Calculated properties

| Crystal | Case | Theory | Remark | Result |
|---|---|---|---|---|
| AlH(CH3)2 on Al/Sc-terminated Al3Sc(111) with 8.6 preadsorbed CH3 per nm² | surface cell area 1.16 nm² | rev-vdW-DF2 | this method missed its lab check on clean surfaces | adsorption energy (negative if bound) -0.58 eV |
| bare Mo(110) | C atom (bonded to H and 2 C, and to 2 Mo of the surface; C-C 1.48 to 1.52 Å, C-surface Mo 2.24 to 2.61 Å) of intact adsorbed CoCp2, coverage 0.89 per nm² | PBEsol ΔSCF on r2SCAN+rVV10 geometries | its lab check passed, but had no case like this; partly dissociated, with a bond stretched by over 18% | core-level C 1s binding energy (from the Fermi level, calibrated to one measured line) 284.23 eV |
| CHOH_ads → COH_ads + H_ads on aluminum-terminated Ni2Al3(10-11) | - | r2SCAN+rVV10//rev-vdW-DF2 | not checked against measurements | reaction energy (each species adsorbed separately) -0.01 eV |
| amorphous In-Ga-Zn-O (In:Ga:Zn = 10:1:1) | In atom (bonded to 5 O and 1 H; to 6 O without the defect; 2.17 Å from the defect) at an O vacancy holding two H (charge 0; as two H on metals; the missing O was bonded to 3 In and 1 Ga; nearest metals Ga at 1.8 Å, In at 2.3 Å, In at 2.4 Å, In at 2.5 Å and In at 3.6 Å) | r2SCAN | not checked against measurements; a learned potential made the glass; includes a lasting rearrangement of the glass; with the core hole its sign may differ | initial-state In 1s binding-energy shift (relative to its element's mean in the defect-free film) 0.00 eV; initial-state In 1s binding-energy shift (relative to the same atom without the defect) 0.21 eV |